Relaxed structures from a DFT study of In on Si's site near the interface of amorphous SiO2 on amorphous InGaZnO4

They can include metastable forms and reference structures, such as a clean host or a free molecule. Learned potentials proposed many of the starting structures, and made any amorphous part.

A periodic cell (Ga20In21O150Si34Zn20, charge +1), relaxed in r2SCAN:
245
Lattice="11 0 0 0 11 0 0 0 26.3236" pbc="T T T"
O 4.795 10.31 0.033
Si 9.325 10.097 0.129
O 7.637 9.98 0.23
O 9.787 0.567 0.449
O 6.757 1.904 0.406
O 4.678 3.748 0.544
O 1.579 7.497 0.516
Zn 8.875 2.172 0.611
Zn 0.471 5.805 0.604
O 2.196 2.531 0.737
Ga 6.297 0.178 0.753
O 2.151 10.454 0.821
In 5.426 5.797 0.9
O 9.563 6.048 0.987
O 6.647 7.477 1.154
O 10.027 9.049 1.179
In 8.635 7.59 1.886
Ga 0.95 8.734 1.907
Zn 3.024 3.901 1.992
In 1.927 1.022 2.206
O 9.08 3.263 2.185
O 1.088 4.753 2.208
O 6.061 10.8 2.514
O 4.34 5.417 2.671
Zn 4.644 9.391 2.744
O 2.763 8.473 2.838
Ga 10.722 3.63 2.877
O 0.004 7.488 3.085
O 0.762 10.258 3.144
O 6.027 2.86 3.177
O 0.481 2.032 3.341
O 3.531 10.954 3.363
Zn 7.887 2.518 3.467
O 3.161 2.562 3.459
O 8.179 8.568 3.662
Ga 5.596 4.536 3.788
Zn 3.702 7.002 3.752
O 7.063 5.645 3.907
Zn 0.829 5.922 3.924
Zn 7.446 10.318 3.86
In 5.061 1.228 4.029
O 8.576 0.867 4.231
Ga 2.267 9.854 4.162
O 5.174 8.229 4.31
O 10.406 4.526 4.53
In 10.655 0.645 4.674
In 9.979 8.194 4.767
O 2.457 6.141 4.94
Zn 6.878 7.42 4.868
Ga 2.566 2.221 5.179
O 6.223 10.921 5.303
O 1.743 0.583 5.436
In 8.454 4.954 5.376
O 4.821 4.617 5.462
O 7.327 3.193 5.593
O 2.646 9.024 5.713
O 10.481 9.879 5.756
O 4.264 1.896 5.924
O 8.609 6.973 5.851
Zn 5.108 9.329 5.999
O 0.204 7.003 6.068
O 10.091 1.88 6.346
O 1.899 3.575 6.313
Ga 3.207 5.008 6.293
In 7.92 1.245 6.359
Zn 10.881 3.666 6.381
Ga 1.903 7.532 6.502
Ga 5.702 3.558 6.746
O 6.268 8.002 7.049
O 9.455 4.801 7.336
In 2.037 10.496 7.286
O 3.049 6.421 7.448
Ga 10.011 6.663 7.485
O 4.27 10.181 7.546
O 6.183 1.902 7.614
Zn 10.018 9.879 7.629
O 8.139 10.594 7.626
Ga 4.56 1.006 7.65
O 6.601 4.924 7.762
O 4.035 3.93 7.893
Ga 7.551 8.886 8.024
O 1.545 8.614 8.132
O 2.78 1.29 8.249
O 9.253 8.157 8.293
Zn 10.361 1.672 8.377
Ga 2.403 3.082 8.388
Zn 5.727 6.645 8.413
O 0.321 0.013 8.474
O 8.514 2.247 8.561
O 0.567 3.272 8.738
Ga 7.975 4.044 8.686
O 0.381 6.198 8.753
Ga 6.89 1.457 9.446
In 2.313 7.006 9.387
O 4.387 7.675 9.526
O 5.104 0.732 9.61
Ga 10.791 4.722 9.623
In 4.796 9.661 9.698
Zn 4.873 4.129 9.78
O 6.888 9.092 9.755
Zn 0.823 9.608 9.908
O 6.638 3.28 10.038
O 8.966 4.908 10.012
O 3.139 3.067 10.222
O 2.754 10.093 10.437
O 6.313 6.138 10.468
O 3.531 5.588 10.567
In 3.038 1.099 10.731
O 10.312 10.318 10.95
O 7.637 0.672 10.985
O 1.405 8.049 11.061
In 8.332 9.634 11.153
O 0.589 5.003 11.268
Ga 7.933 5.842 11.295
Ga 4.791 6.8 11.299
O 9.841 2.466 11.473
Zn 2.405 4.3 11.496
O 8.972 7.298 11.79
Ga 10.663 0.869 11.931
In 7.812 2.623 11.903
O 1.387 1.62 12.116
O 4.783 8.488 12.159
In 0.229 6.948 12.329
O 3.948 0.26 12.421
O 5.742 2.312 12.486
Zn 10.763 3.781 12.559
O 7.497 4.632 12.646
In 2.733 9.206 12.601
O 4.548 5.768 13.095
O 7.513 9.264 13.184
Si 4.918 1.157 13.336
O 2.393 4.287 13.437
O 2.209 7.008 13.381
O 9.85 0.027 13.456
In 5.624 4.031 13.626
O 10.433 5.46 13.592
Zn 8.682 7.842 13.719
Ga 5.663 9.188 13.714
O 10.542 8.418 13.752
O 1.361 10.313 13.771
Si 3.061 5.736 13.877
O 5.973 0.091 13.967
Zn 7.909 0.177 14.022
O 8.226 2.129 14.072
In 1.967 2.147 14.168
O 10.867 2.718 14.192
Si 10.86 9.937 14.198
O 4.071 2.106 14.331
O 3.943 9.331 14.542
Si 9.47 2.607 15.009
Si 10.011 5.477 15.129
O 6.083 7.624 15.078
O 8.901 6.691 15.314
O 9.147 4.145 15.541
O 3.365 5.667 15.467
O 6.081 4.254 15.553
In 7.147 5.821 15.766
O 10.354 10.099 15.757
O 0.248 5.639 16.124
Si 3.86 9.726 16.112
O 1.801 2.092 16.188
O 9.666 1.629 16.283
O 7.836 10.838 16.391
O 6.467 7.811 16.54
O 5.278 10.422 16.476
O 2.595 10.607 16.517
Si 9.454 0.074 16.681
Si 3.604 5.139 16.97
O 3.873 8.393 17.049
O 4.148 3.651 17.065
Si 6.45 0.201 17.231
Si 2.304 1.039 17.263
O 6.134 1.785 17.258
Si 5.144 7.632 17.64
Si 0.632 5.543 17.684
O 4.771 6.068 17.682
O 2.207 5.203 17.786
Si 4.828 2.499 17.939
O 3.67 1.386 18.096
O 9.779 10.792 18.226
O 0.415 7.011 18.335
O 1.181 0.831 18.402
O 10.663 4.493 18.459
O 6.564 10.678 18.762
O 5.863 8.166 18.986
Si 10.779 0.688 19.153
O 9.983 2.085 19.341
O 5.333 3.117 19.354
O 2.561 8.028 19.582
Si 10.363 3.583 19.774
Si 1.091 7.359 19.755
Si 5.914 9.623 19.795
O 4.352 9.888 20.137
O 3.14 4.029 20.451
O 0.064 0.009 20.579
Si 4.726 3.861 20.648
O 1.276 5.987 20.576
O 0.153 8.391 20.557
O 0.693 3.457 20.671
O 9.176 4.204 20.711
O 5.288 5.379 20.812
Si 3.33 8.816 20.78
Si 1.774 4.551 21.107
O 6.694 9.685 21.196
Si 0.6 9.721 21.38
O 2.21 9.648 21.6
O 4.1 7.686 21.667
O 5.027 3.01 21.983
Si 5.034 6.412 22.038
Si 8.866 3.984 22.291
O 6.502 6.942 22.409
O 7.597 3.018 22.497
O 1.913 4.704 22.7
Si 6.805 10.332 22.711
O 6.136 0.809 22.775
O 10.928 9.728 22.828
O 8.933 8.007 22.854
Si 6.165 2.406 22.957
O 10.204 3.441 23.009
O 8.402 10.569 22.956
O 8.542 5.397 23.075
Si 7.859 6.881 23.246
O 4.366 5.572 23.276
Si 9.465 9.447 23.415
O 6.177 9.364 23.818
Si 2.929 5.072 23.887
O 5.823 2.839 24.486
Si 10.609 3.444 24.587
O 2.381 6.372 24.699
O 0.78 2.359 24.827
O 3.004 3.718 24.788
O 7.574 6.937 24.848
O 9.637 9.438 25.007
O 3.033 0.944 25.133
O 2.859 9.104 25.074
O 10.941 4.934 25.187
O 9.171 3.167 25.326
Si 2.287 2.389 25.441
In 8.735 5.271 25.625
In 6.2 8.482 25.647
Si 2.774 7.59 25.7
Si 3.188 10.492 25.897
Si 5.98 3.206 26.061
O 4.33 7.284 26.165
O 6.901 4.552 26.269

A periodic cell (Ga20In21O150Si34Zn20, charge +1), relaxed in r2SCAN:
245
Lattice="11 0 0 0 11 0 0 0 26.3236" pbc="T T T"
O 6.88 4.548 0.072
Si 9.311 10.094 0.111
O 7.614 9.969 0.166
O 4.699 10.289 0.166
O 6.696 1.894 0.403
O 9.739 0.563 0.485
O 1.541 7.47 0.533
Zn 8.822 2.166 0.614
O 4.622 3.766 0.592
Zn 0.441 5.787 0.589
Ga 6.275 0.157 0.732
O 2.135 2.495 0.746
O 2.036 10.402 0.83
In 5.4 5.813 0.949
O 9.538 6.032 1.014
O 6.624 7.499 1.187
O 9.994 9.048 1.181
In 8.627 7.586 1.907
Ga 0.93 8.752 1.88
Zn 3.018 3.876 1.971
In 1.901 1.003 2.212
O 9.081 3.233 2.202
O 1.084 4.739 2.199
O 6.093 10.802 2.509
O 4.333 5.415 2.708
Zn 4.643 9.387 2.658
O 2.743 8.464 2.822
Ga 10.721 3.619 2.881
O 10.993 7.497 3.087
O 6.047 2.857 3.183
O 0.75 10.254 3.17
O 3.532 10.938 3.323
O 0.5 2.041 3.385
O 3.187 2.546 3.446
Zn 7.899 2.488 3.488
Zn 3.702 7.011 3.745
O 8.183 8.546 3.703
Ga 5.598 4.526 3.794
O 7.06 5.646 3.941
Zn 0.845 5.927 3.875
Zn 7.439 10.296 3.866
In 5.064 1.213 3.998
Ga 2.283 9.827 4.14
O 8.591 0.832 4.254
O 5.168 8.248 4.253
O 10.401 4.542 4.522
In 10.676 0.611 4.678
In 9.996 8.182 4.787
O 2.45 6.151 4.935
Zn 6.859 7.414 4.887
Ga 2.592 2.215 5.163
O 6.209 10.911 5.296
O 1.784 0.572 5.422
In 8.444 4.949 5.394
O 4.817 4.596 5.46
O 7.332 3.161 5.607
O 2.685 9.014 5.707
O 10.57 9.848 5.784
O 4.296 1.889 5.927
O 8.643 6.966 5.904
Zn 5.067 9.322 5.953
O 0.224 7.02 6.111
O 10.125 1.874 6.33
O 1.918 3.559 6.287
Zn 10.915 3.667 6.33
Ga 3.201 4.99 6.27
In 7.929 1.224 6.357
Ga 1.932 7.521 6.495
Ga 5.681 3.511 6.739
O 6.254 7.944 6.931
In 2.071 10.492 7.249
O 9.483 4.766 7.321
O 3.049 6.39 7.438
Ga 10.018 6.648 7.501
O 8.189 10.527 7.532
O 6.189 1.844 7.646
Zn 10.066 9.848 7.649
O 4.301 10.144 7.568
Ga 4.58 0.96 7.652
O 6.627 4.904 7.696
O 4.056 3.92 7.893
Ga 7.544 8.836 7.883
O 1.619 8.63 8.179
O 2.827 1.255 8.266
Zn 10.405 1.67 8.326
Zn 5.697 6.603 8.348
O 9.246 8.148 8.337
O 0.375 0.016 8.445
Ga 2.45 3.046 8.417
O 8.54 2.195 8.515
Ga 8.007 4.012 8.607
O 0.61 3.25 8.713
O 0.378 6.181 8.774
In 2.327 6.945 9.385
Ga 6.904 1.42 9.463
O 4.396 7.613 9.467
Ga 10.804 4.671 9.612
O 6.888 9.059 9.61
O 5.138 0.666 9.712
In 4.806 9.582 9.748
Zn 4.905 4.129 9.803
Zn 0.989 9.61 9.913
O 6.673 3.267 9.954
O 8.971 4.877 9.955
O 3.204 3.052 10.221
O 6.294 6.081 10.427
O 3.521 5.571 10.578
O 2.855 10.099 10.674
In 3.157 1.109 10.834
In 8.506 9.402 10.843
O 10.376 10.289 10.758
O 7.783 0.67 10.975
O 1.423 8.002 11.068
O 0.616 4.949 11.249
Ga 7.939 5.849 11.216
O 9.851 2.521 11.328
Ga 4.805 6.732 11.327
Zn 2.443 4.26 11.512
O 9.001 7.292 11.63
Ga 10.621 0.876 11.707
In 7.832 2.762 11.779
O 1.314 1.594 11.886
O 4.74 8.514 12.012
In 0.193 6.875 12.296
O 5.786 2.453 12.376
Zn 10.779 3.742 12.549
O 7.609 4.681 12.604
In 2.693 8.965 12.713
O 7.658 9.428 12.776
O 3.635 0.961 12.921
O 4.598 5.688 13.088
O 9.916 0.057 13.262
Zn 7.926 0.26 13.327
O 2.471 4.151 13.439
O 2.226 6.867 13.369
Si 5.098 1.429 13.471
Ga 5.734 9.155 13.523
O 5.982 0.06 13.613
O 10.463 5.392 13.562
Zn 8.521 7.861 13.626
O 10.423 8.416 13.559
O 1.339 10.216 13.733
In 1.969 1.929 13.933
O 8.226 2.09 13.914
In 5.915 4.123 13.857
Si 3.127 5.609 13.889
O 10.888 2.554 14.065
O 6.638 7.677 14.143
Si 10.79 9.908 14.068
O 4.055 9.205 14.524
O 4.922 2.42 14.709
Si 9.484 2.505 14.897
Si 9.933 5.418 15.09
O 8.918 6.678 15.195
O 9.199 4.014 15.422
O 3.462 5.645 15.476
O 10.218 10.011 15.59
O 6.507 4.664 15.692
O 2.132 2.15 15.906
In 6.961 6.565 15.88
O 9.643 1.51 16.15
O 0.159 5.606 16.112
Si 3.977 9.734 16.087
O 5.332 10.584 16.294
O 2.684 10.648 16.385
O 7.838 10.711 16.637
Si 9.432 10.978 16.631
Si 3.6 5.141 17.023
Si 2.453 1.115 17.08
O 4.412 3.768 17.065
O 3.974 8.552 17.184
Si 6.433 0.159 17.318
O 6.515 7.843 17.291
O 6.285 1.774 17.414
Si 0.601 5.481 17.65
O 2.131 4.961 17.681
O 4.485 6.172 17.913
O 3.759 1.465 17.987
Si 4.961 2.55 17.954
Si 5.081 7.675 17.993
O 1.232 1.089 18.128
O 10.003 10.734 18.111
O 0.537 6.971 18.293
O 10.601 4.504 18.479
O 6.238 10.574 18.821
Si 10.937 0.725 18.991
O 10.034 2.038 19.295
O 5.329 3.128 19.429
O 5.418 8.158 19.513
O 2.517 8.106 19.701
Si 10.325 3.549 19.762
Si 1.067 7.374 19.758
Si 5.664 9.69 20.038
O 0.384 0.012 20.357
O 3.088 4.055 20.429
O 0.043 8.391 20.492
O 4.16 10.05 20.548
O 1.233 6.016 20.612
O 0.637 3.481 20.695
Si 4.667 3.889 20.678
O 9.098 4.107 20.69
O 5.223 5.402 20.889
Si 3.211 8.815 20.999
Si 1.73 4.569 21.111
Si 0.502 9.726 21.311
O 6.6 9.835 21.339
O 3.948 7.649 21.867
O 2.011 9.481 21.852
O 4.92 3.046 22.034
Si 4.962 6.417 22.123
Si 8.789 3.966 22.274
O 7.505 3.027 22.525
O 6.42 6.995 22.475
O 10.613 9.968 22.611
O 1.904 4.691 22.708
O 8.834 8.065 22.887
Si 6.601 10.394 22.876
O 5.955 0.874 22.962
Si 6.06 2.472 23.018
O 10.122 3.428 23.015
O 8.495 5.416 23.008
Si 7.81 6.882 23.244
O 8.166 10.608 23.258
O 4.36 5.532 23.372
Si 9.333 9.52 23.436
Si 2.904 5.028 23.916
O 5.893 9.394 23.91
O 5.764 2.975 24.534
Si 10.537 3.428 24.585
O 0.701 2.337 24.84
O 2.945 3.663 24.807
O 2.342 6.312 24.752
O 7.547 6.909 24.86
O 9.726 9.462 24.998
O 2.819 9.064 25.102
O 2.956 0.894 25.164
O 10.875 4.918 25.188
O 9.098 3.164 25.334
Si 2.212 2.345 25.448
In 8.689 5.263 25.656
Si 2.738 7.549 25.721
In 6.155 8.441 25.662
Si 3.116 10.448 25.932
Si 5.931 3.23 26.117
O 4.292 7.263 26.205

A periodic cell (Ga20In21O150Si34Zn20, charge +2, net moment 1 μB), relaxed in r2SCAN:
245
Lattice="11 0 0 0 11 0 0 0 26.3236" pbc="T T T"
O 6.896 4.538 0.138
O 7.634 9.98 0.147
Si 9.336 10.102 0.076
O 4.645 10.29 0.296
O 6.693 1.893 0.413
O 9.771 0.558 0.5
Zn 8.836 2.152 0.579
O 4.615 3.782 0.608
Zn 0.463 5.791 0.59
O 1.561 7.463 0.572
Ga 6.283 0.147 0.734
O 2.063 2.512 0.741
O 1.965 10.39 0.831
In 5.435 5.83 0.985
O 9.572 6.009 1.087
O 10.018 9.037 1.131
O 6.717 7.479 1.182
Zn 3.016 3.908 1.92
Ga 0.91 8.799 1.876
In 8.702 7.6 1.98
In 1.838 1.021 2.19
O 9.168 3.159 2.204
O 1.098 4.771 2.236
O 6.1 10.86 2.526
Zn 4.565 9.461 2.57
O 4.339 5.459 2.723
Ga 10.748 3.652 2.935
O 2.639 8.513 2.859
O 10.907 7.561 3.127
O 6.094 2.931 3.212
O 0.694 10.343 3.175
O 3.476 10.977 3.284
Zn 7.915 2.457 3.43
O 3.23 2.586 3.363
O 0.616 2.14 3.577
Zn 3.657 7.06 3.709
Ga 5.593 4.582 3.823
O 8.176 8.59 3.769
In 5.017 1.282 3.904
Zn 0.808 5.995 3.869
O 7.072 5.694 3.968
Zn 7.353 10.318 3.956
O 5.134 8.304 4.15
Ga 2.23 9.898 4.174
O 8.562 0.842 4.292
O 10.356 4.6 4.547
In 10.649 0.62 4.728
Zn 6.801 7.457 4.846
O 2.414 6.214 4.935
In 9.969 8.23 4.881
Ga 2.467 2.281 5.016
O 6.052 10.992 5.321
O 1.827 0.587 5.425
In 8.418 5 5.433
O 4.819 4.718 5.488
O 7.275 3.22 5.723
O 2.724 9.038 5.718
O 4.255 2.039 5.81
O 10.812 9.827 5.83
Zn 4.946 9.303 5.891
O 8.623 7.025 6.029
O 1.877 3.592 6.219
Ga 3.154 5.014 6.244
O 0.201 7.024 6.18
O 10.085 1.907 6.344
Zn 10.886 3.696 6.345
In 7.88 1.281 6.391
Ga 1.919 7.553 6.495
Ga 5.621 3.55 6.747
O 6.178 7.933 6.842
O 8.294 10.368 7.074
Ga 4.528 0.95 7.304
In 2.012 10.502 7.261
O 9.421 4.776 7.366
O 3.015 6.396 7.446
Ga 9.999 6.657 7.572
O 4.313 10.16 7.579
O 6.073 1.815 7.732
Ga 7.517 8.846 7.71
Zn 10.097 9.859 7.657
O 6.545 4.901 7.803
O 3.99 3.927 7.866
O 2.89 1.241 8.218
O 1.61 8.632 8.2
Zn 10.354 1.686 8.328
Zn 5.661 6.634 8.297
Ga 2.426 3.005 8.392
O 0.36 0.059 8.475
O 8.444 2.144 8.524
O 9.189 8.171 8.451
Ga 7.983 3.993 8.603
O 0.589 3.254 8.651
O 0.327 6.187 8.862
In 2.339 6.926 9.391
O 6.908 9.323 9.401
O 4.408 7.649 9.454
Ga 6.755 1.454 9.559
Zn 4.85 4.097 9.72
Ga 10.837 4.622 9.667
In 4.81 9.635 9.708
Zn 1.012 9.566 9.943
O 6.617 3.309 10.033
O 8.984 4.734 10.017
O 5.145 0.647 10.086
O 3.138 3.037 10.209
O 6.461 6.346 10.418
O 3.661 5.552 10.566
In 8.585 9.029 10.596
O 2.83 10.071 10.705
O 10.317 10.164 10.684
In 3.152 1.09 10.827
O 7.834 0.835 11.025
O 1.484 7.928 11.103
Ga 8.003 5.82 11.198
O 9.961 2.491 11.309
O 0.735 4.872 11.256
Ga 4.885 6.8 11.26
Ga 10.56 0.759 11.584
Zn 2.6 4.27 11.581
O 9.147 7.182 11.608
In 7.954 2.848 11.776
O 1.282 1.398 11.886
O 4.766 8.53 12.01
In 0.3 6.77 12.347
O 5.767 2.542 12.479
O 7.643 9.331 12.484
Zn 0.045 3.585 12.582
O 7.611 4.726 12.623
In 2.733 8.952 12.713
O 3.659 0.931 12.943
Zn 7.967 0.19 12.995
O 4.678 5.842 13.138
O 9.96 10.988 13.217
O 6.056 0.052 13.544
Si 5.122 1.361 13.451
O 2.583 4.264 13.471
O 10.514 5.256 13.529
O 2.267 6.951 13.479
Zn 8.557 7.859 13.531
O 10.484 8.351 13.534
Ga 5.775 9.177 13.472
O 8.285 2.014 13.786
In 5.922 4.274 13.79
Si 3.196 5.695 13.946
O 1.351 10.18 13.866
In 1.787 1.345 13.959
Si 10.761 9.835 14.068
O 10.959 2.462 14.159
O 6.759 7.912 14.344
O 4.106 9.264 14.518
O 5.127 2.45 14.669
Si 9.47 2.408 14.845
Si 9.925 5.314 15.03
O 8.921 6.582 15.075
O 9.128 3.929 15.337
O 3.588 5.692 15.534
O 10.129 9.926 15.561
O 6.654 4.705 15.681
O 2.557 1.751 15.75
In 7.1 6.759 15.976
O 9.552 1.429 16.116
O 0.103 5.504 16.097
Si 4.185 9.634 16.121
O 5.381 10.719 16.259
Si 9.418 10.907 16.646
O 2.868 10.334 16.757
O 7.844 10.596 16.812
O 4.576 3.814 17.033
O 4.644 8.344 16.973
Si 2.636 0.928 17.125
Si 3.581 5.095 17.061
Si 6.445 0.184 17.384
O 6.375 1.805 17.479
O 2.09 4.708 17.544
Si 0.605 5.363 17.614
O 6.717 6.949 17.866
O 1.298 1.104 17.999
O 3.85 1.5 18.044
Si 5.044 2.592 17.999
O 4.181 6.146 18.138
O 10.123 10.679 18.065
O 0.665 6.864 18.23
Si 5.209 7.401 18.186
O 10.595 4.448 18.483
Si 0.053 0.687 18.925
O 6.127 10.572 18.85
O 10.128 1.969 19.268
O 5.366 3.2 19.459
O 5.384 8.163 19.599
Si 1.082 7.335 19.715
O 2.521 8.093 19.701
Si 10.352 3.483 19.765
Si 5.586 9.705 20.097
O 0.559 10.96 20.26
O 3.103 4.098 20.442
O 0.02 8.368 20.379
O 1.208 6.009 20.623
O 4.082 10.043 20.611
O 0.658 3.465 20.709
Si 4.678 3.931 20.714
O 9.09 3.996 20.658
O 5.252 5.433 20.939
Si 3.161 8.777 21.04
Si 1.731 4.575 21.131
Si 0.477 9.684 21.238
O 6.529 9.871 21.389
O 3.911 7.628 21.913
O 1.926 9.368 21.895
O 4.91 3.065 22.056
Si 8.775 3.948 22.244
Si 4.959 6.431 22.181
O 7.496 3.013 22.539
O 10.501 10.022 22.452
O 6.391 7.054 22.554
O 1.909 4.706 22.727
O 8.48 5.431 22.882
O 8.825 8.083 22.88
Si 6.545 10.418 22.931
O 5.905 0.897 23.025
Si 6.046 2.493 23.047
O 10.112 3.449 23.007
Si 7.828 6.873 23.224
O 8.113 10.618 23.294
O 4.369 5.521 23.416
Si 9.309 9.552 23.394
Si 2.909 5.015 23.945
O 5.837 9.438 23.99
O 5.77 3.022 24.558
Si 10.525 3.441 24.573
O 0.679 2.334 24.816
O 2.939 3.636 24.814
O 2.364 6.285 24.812
O 7.609 6.87 24.853
O 9.769 9.522 24.944
O 2.83 9.05 25.135
O 2.938 0.88 25.201
O 10.869 4.921 25.2
O 9.084 3.179 25.324
Si 2.18 2.333 25.445
In 8.704 5.265 25.732
In 6.229 8.399 25.664
Si 2.762 7.538 25.761
Si 3.091 10.434 25.968
Si 5.931 3.24 26.144
O 4.323 7.276 26.249

A periodic cell (Ga20In21O150Si34Zn20, charge +3), relaxed in r2SCAN:
245
Lattice="11 0 0 0 11 0 0 0 26.3236" pbc="T T T"
O 6.9 4.527 0.064
Si 9.318 10.083 0.1
O 7.626 9.952 0.152
O 4.689 10.249 0.233
O 6.712 1.876 0.41
O 1.556 7.444 0.542
O 9.731 0.544 0.553
Zn 8.821 2.156 0.641
O 4.644 3.75 0.605
Zn 0.458 5.77 0.586
Ga 6.287 0.136 0.728
O 2.154 2.474 0.756
O 2.018 10.365 0.838
In 5.419 5.794 0.941
O 9.548 5.997 1.023
O 6.627 7.492 1.199
O 10.004 9.026 1.16
In 8.63 7.569 1.894
Ga 0.95 8.75 1.86
Zn 3.041 3.855 1.965
In 1.902 0.985 2.211
O 9.087 3.207 2.235
O 1.097 4.72 2.203
O 6.113 10.798 2.514
Zn 4.643 9.385 2.594
O 4.35 5.409 2.711
O 2.774 8.453 2.822
Ga 10.739 3.61 2.896
O 0.018 7.493 3.08
O 6.064 2.854 3.197
O 0.761 10.234 3.183
O 3.541 10.928 3.312
O 0.502 2.022 3.389
O 3.199 2.535 3.455
Zn 7.904 2.477 3.531
Zn 3.729 7.001 3.736
O 8.206 8.541 3.7
Ga 5.61 4.525 3.796
Zn 0.872 5.921 3.852
Zn 7.442 10.28 3.868
In 5.067 1.205 3.983
O 7.074 5.646 3.957
Ga 2.305 9.81 4.135
O 5.199 8.245 4.249
O 8.594 0.813 4.285
O 10.419 4.536 4.534
In 10.695 0.594 4.687
In 10.023 8.18 4.776
O 2.463 6.157 4.938
Zn 6.884 7.415 4.888
Ga 2.613 2.208 5.172
O 6.206 10.887 5.293
O 1.804 0.565 5.432
In 8.464 4.948 5.402
O 4.833 4.593 5.465
O 7.358 3.152 5.613
O 2.728 9.006 5.709
O 10.608 9.834 5.796
O 4.322 1.882 5.931
O 8.648 6.977 5.902
Zn 5.051 9.306 5.945
O 0.228 7.019 6.122
O 10.145 1.863 6.347
O 1.938 3.55 6.301
Zn 10.933 3.665 6.335
Ga 3.217 4.985 6.271
In 7.949 1.223 6.383
Ga 1.949 7.509 6.478
Ga 5.693 3.501 6.739
O 6.267 7.934 6.918
In 2.09 10.484 7.249
O 9.496 4.77 7.329
O 3.061 6.387 7.438
Ga 10.041 6.645 7.524
O 8.21 10.514 7.527
Ga 4.603 0.954 7.649
Zn 10.082 9.832 7.65
O 4.337 10.135 7.567
O 6.211 1.837 7.659
O 6.641 4.893 7.701
O 4.074 3.912 7.897
Ga 7.555 8.83 7.88
O 1.629 8.63 8.178
O 2.849 1.241 8.275
Zn 10.422 1.663 8.335
Zn 5.706 6.588 8.345
Ga 2.464 3.039 8.41
O 9.255 8.139 8.354
O 0.388 0.007 8.462
O 8.559 2.186 8.534
Ga 8.02 4.007 8.614
O 0.622 3.239 8.72
O 0.392 6.173 8.792
In 2.34 6.941 9.38
Ga 6.916 1.41 9.482
O 4.413 7.604 9.464
Ga 10.815 4.657 9.622
O 6.904 9.053 9.61
O 5.157 0.652 9.726
Zn 4.918 4.123 9.798
In 4.825 9.571 9.763
Zn 0.998 9.596 9.908
O 6.686 3.255 9.969
O 8.981 4.862 9.97
O 3.216 3.046 10.22
O 6.3 6.068 10.43
O 3.525 5.57 10.577
O 2.862 10.086 10.671
In 3.164 1.098 10.815
In 8.534 9.341 10.838
O 10.385 10.272 10.752
O 7.808 0.671 11.005
O 1.423 8.002 11.065
Ga 7.943 5.839 11.222
O 9.87 2.519 11.345
O 0.62 4.936 11.263
Ga 4.813 6.725 11.329
Zn 2.453 4.253 11.505
O 9.009 7.278 11.643
Ga 10.626 0.862 11.698
In 7.848 2.773 11.789
O 1.32 1.579 11.879
O 4.751 8.505 12.019
In 0.205 6.866 12.303
O 5.796 2.45 12.394
Zn 10.8 3.736 12.569
O 7.602 4.683 12.618
In 2.699 8.968 12.714
O 7.674 9.406 12.78
O 3.643 0.931 12.909
O 4.597 5.685 13.089
O 9.917 0.048 13.253
Zn 7.934 0.247 13.29
O 2.466 4.146 13.431
O 2.226 6.867 13.363
Si 5.098 1.406 13.465
Ga 5.732 9.144 13.538
O 5.997 0.047 13.603
O 10.46 5.385 13.568
O 10.426 8.409 13.561
Zn 8.531 7.856 13.656
O 1.337 10.223 13.732
In 5.896 4.125 13.849
In 1.974 1.898 13.914
O 8.23 2.069 13.906
Si 3.12 5.603 13.886
O 10.892 2.546 14.082
Si 10.79 9.902 14.073
O 6.657 7.681 14.172
O 4.056 9.212 14.529
O 4.897 2.414 14.694
Si 9.475 2.486 14.904
Si 9.936 5.404 15.1
O 8.921 6.666 15.212
O 9.182 4.001 15.412
O 3.471 5.639 15.468
O 10.209 10.004 15.586
O 6.573 4.615 15.684
O 2.202 2.186 15.879
In 6.965 6.536 15.906
O 0.159 5.567 16.122
Si 3.977 9.751 16.092
O 9.636 1.498 16.155
O 5.337 10.591 16.299
O 2.692 10.684 16.376
Si 9.434 10.965 16.645
O 7.843 10.692 16.663
O 4.473 3.782 17.03
Si 3.599 5.128 17.014
Si 2.472 1.147 17.08
O 3.944 8.571 17.192
Si 6.439 0.155 17.334
O 6.465 7.851 17.258
O 6.301 1.772 17.418
O 2.139 4.896 17.663
Si 0.612 5.442 17.662
O 4.46 6.175 17.907
O 3.766 1.504 17.992
Si 4.991 2.567 17.959
Si 5.04 7.679 17.996
O 1.213 1.155 18.075
O 10.034 10.726 18.111
O 0.581 6.934 18.294
O 10.61 4.475 18.491
O 6.225 10.576 18.833
Si 10.958 0.731 18.985
O 10.035 2.019 19.323
O 5.345 3.161 19.424
O 5.432 8.152 19.501
O 2.542 8.058 19.729
Si 10.337 3.531 19.787
Si 1.078 7.349 19.769
Si 5.662 9.684 20.05
O 0.479 0.004 20.314
O 3.103 4.085 20.423
O 0.055 8.393 20.465
O 1.206 5.999 20.643
O 4.153 10.024 20.552
O 0.658 3.456 20.706
Si 4.679 3.906 20.683
O 9.116 4.104 20.713
O 5.25 5.411 20.906
Si 3.215 8.788 21.027
Si 1.739 4.558 21.124
Si 0.519 9.723 21.288
O 6.595 9.81 21.353
O 3.978 7.644 21.899
O 2.007 9.447 21.872
O 4.924 3.048 22.03
Si 4.988 6.41 22.152
Si 8.8 3.953 22.294
O 7.507 3.028 22.542
O 6.447 6.989 22.512
O 10.587 10.009 22.549
O 1.926 4.661 22.721
O 5.948 0.869 22.943
O 8.869 8.061 22.904
Si 6.588 10.387 22.884
Si 6.059 2.465 23.013
O 10.127 3.394 23.034
O 8.524 5.401 23.054
Si 7.845 6.879 23.264
O 8.149 10.595 23.276
O 4.383 5.517 23.395
Si 9.346 9.536 23.419
Si 2.928 4.998 23.926
O 5.865 9.41 23.933
O 5.764 2.949 24.539
Si 10.562 3.389 24.593
O 2.97 3.632 24.819
O 2.35 6.271 24.773
O 0.726 2.303 24.851
O 7.587 6.918 24.884
O 9.775 9.518 24.979
O 2.831 9.035 25.113
O 2.979 0.861 25.191
O 10.884 4.888 25.195
O 9.134 3.129 25.371
Si 2.238 2.316 25.456
In 8.706 5.243 25.64
Si 2.752 7.517 25.724
In 6.161 8.416 25.653
Si 3.118 10.412 25.949
Si 5.945 3.21 26.115
O 4.308 7.24 26.207
